First-principles data

InAlBP3 in Cm | evGW0@r2SCAN | computed minimum direct band gap: 1.678 eV
francium rubidium bismuth fluoride Fr2RbBiF6 in Fm-3m | GGA-PBEsol | directionally averaged hole effective mass (harmonic mean): 1.512 m_e | arithmetic mean of the Voigt and Reuss shear moduli: 7.92 GPa | isotropic Young's modulus in the Voigt–Reuss–Hill (VRH) scheme: 21.76 GPa | stiffness matrix element C11: 62.94 GPa | stiffness matrix element C12: 11.68 GPa | stiffness matrix element C44: 2.59 GPa
B5P3AsSb in R3m | r²SCAN | lowest optical-branch frequency at the BZ center (negative for an imaginary mode): 95.04 cm⁻¹
Ga2As2STe5 in R3m | LDA (remark: doubtful: it includes the strain energy of another functional's geometry) | enthalpy of formation: -0.12 eV/atom
magnesium mercury oxide Mg7HgO8 in Cmmm | GGA-PBEsol | conduction-band effective mass: 0.31 m_e
BaFBr in Pnma | GGA-PBEsol (remark: without LO-TO splitting) | highest optical phonon frequency at Γ: 273 cm⁻¹
scandium iridium silver boride ScIr2AgB2 in Cmmm | HSE | atomic volume: 13.7 Å3/atom
MnAu2Ga intermetallic in Fm-3m, uniaxial strain ∥ [110]: -1.2% | HSE | atomic volume: 16.8 Å3/atom